PbSn4Te5 in I4/mmm | PET-MAD-S 1.6 (machine-learned potential) | ΔE_f -0.33 eV/atom
wurtzite AlAs in P63mc | HSE06@PBE | theoretical lowest direct band-gap energy E_dir 2.378 eV [observed: AlAs (F-43m): smallest direct gap 3.13 eV]